Calculated properties

monoclinic zirconia, strontium at the zirconium position (SrZr), net spin 0 μB at charge 0 and 1 μB at charge -1, in a metastable form at charge -1 / DD-r²SCAN (remark: one charge is never the lowest (negative U); the carrier changes its orbital on the way; one vibration describes it poorly; the host also self-traps holes; such barriers missed their lab check, and real ones can be far lower) / classical hole capture barrier at charge -1 from the configuration coordinate diagram: 0.87 eV
bare (111)-oriented aluminum surface, ordered monolayer of the phosphonic acid C12H11O3P (R-PO(OH)2 → RPO3H* + ½ H2, R = biphenyl-4-yl), 4.84 molecules per nm², 2 per cell / optB88-vdW on rev-vdW-DF2 geometries (remark: not checked against measurements; noisy by about 0.05 eV) / bare-substrate work function: 4.23 eV
amorphous Si3N4 at surface coverages of 4.3 nm⁻² for NH2 and 4.3 nm⁻² for NH, band of the N-H stretch of weakly hydrogen-bonded NH bonded to Hf and two Si (one mode per cell) at the reacting site after the step N-H* + Hf(NMe2)4 → N-Hf(NMe2)3* + HNMe2, 1.2 nm² cell / PBEsol (remark: one small patch, and a learned potential made the glass; the product may have lower forms) / avg. bond length (stretching bonds): 1.045 Å
a-HfO2/a-SiO2 MIM structure (TiN(001) electrodes, added O dose of 1.7 × 10¹⁴ atoms/cm²), Si atom (bonded to 3 O at 1.61 to 1.67 Å and 1 Si at 2.41 Å; 1.5 Å from the defect's centre; 4.2 Å into the amorphous SiO2 from the electrode's outer plane) at an O vacancy (4.1 Å into the amorphous SiO2 from the electrode's outer plane) in a stack / PBEsol ΔSCF on r²SCAN geometries (remark: atoms' shifts narrowly missed their lab check; one small model of the interface; the stack has a lower, rebuilt form; the shift's zero is unsure by a few tenths of an eV; the frozen core made Si's shifts 12% too large in test molecules) / Si 2p binding energy shift with respect to the average in defect-free amorphous SiO2 at 3–5.5 Å from the metal: -0.16 eV / initial-state contribution to the Si 2p core-level shift relative to the average line 3 to 5.5 Å from the metal in defect-free amorphous SiO2: 0.11 eV / Si 2p core-level shift due to final-state effects, taking as reference the mean line 3 to 5.5 Å from the metal in the defect-free amorphous SiO2 layer: -0.27 eV